Simulation summary

Calculations on the (1 0 0) La3Ni surface (space group Pnma) (t_film = 7.0 Å) with AM05 (remark: doubtful: it includes the strain energy of another functional's geometry) yield a surface energy per unit area of 1.12 J/m². Calculations on Pb substituting for Al in MnAl (space group P4/mmm) (1 in 16) with LDA yield a density of states within about 0.4 eV of the Fermi energy of 0.636 states/eV per atom, a spin polarization near the Fermi level of -38.31 %, a total spin magnetic moment of the cell of 35.61 μ_B and a largest single-site spin moment (m_max) of 2.300 μ_B. With HSE06, we obtain for germanium-site gallium (GaGe) (site 3 of 12) in ordered Ge0.75Si0.25 (space group Pm) (site fraction 1/24) a computed width of the largest electronic gap close to EF of 0.561 eV and a computed HOMO-LUMO gap of 0.000 eV. With mBEEF, we obtain for a neutral missing lead atom (VPb) in SrPb2O2Cl2 (space group C2/m) (28-atom supercell, referenced to the pure elements) (remark: doubtful: it includes the strain energy of another functional's geometry) a formation energy E_f of 4.02 eV. Calculations on the (1 1 0) LaNi2GeSb surface (space group P4/nmm) (t_film = 6.4 Å) with r2SCAN yield a surface energy per unit area of 1.26 J/m². With PBEsol, we obtain for CaGeSeO6 (space group P312) a lowest zone-centre optic mode frequency (negative when imaginary) of 185.1 cm-1. With HLE17, we obtain for the (1 0 0) Ag3PSe4 surface (space group Pmn21) (t_film = 15.7 Å) an ionization potential of 6.73 eV. Calculations on the (10-11) surface of BaMg3 (space group P63/mmc) (8.2 Å film) with r2SCAN yield an E_vac − EF of 2.90 eV. Calculations on TiCr2S6 (space group C2/m) with PET-OMat-S (machine-learned potential) (remark: doubtful: it includes the strain energy of another functional's geometry) yield a ΔHf of -0.78 eV atom⁻¹. With PBEsol, we obtain for FeCoPd2Mn2Ni2 (space group P2/m) (remark: doubtful) an average volume per atom of 11.9 Å3/atom. With optB88-vdW, we obtain for the (0 1 0) ordered Cd0.4Hg0.4Zn0.2S surface (space group Cm) (t_film = 4.1 Å) an EA of 4.04 eV. Calculations on ordered NaNbSe1.5S0.5 (space group P3m1) with HSE06 yield an a-axis lattice constant of 3.496 angstrom and a length of lattice vector c of 14.75 angstrom. Calculations on CaScTiPt2 (space group I-4m2) with rev-vdW-DF2 yield a ΔHf of -0.90 eV atom⁻¹. Calculations on Ca2Cu4Ga3Si (space group P-4m2) with r2SCAN yield a ΔHf of -0.33 eV atom⁻¹. Calculations on the (110) surface of La2AgP2O (space group C2/m) (4.0 Å film) with HISS+SOC yield an ionization potential of 3.18 eV. Calculations on silicon-site gallium (GaSi) (site 1 of 2) in NbTi2Si2C5 (space group P3m1) (site fraction 1/8) with r2SCAN yield an a-axis lattice constant of 3.264 angstrom, a length of lattice vector c of 13.38 angstrom, a mean dopant–neighbour distance over the 4 closest atoms of 2.057 angstrom and a change in average atomic volume of 0.930 %.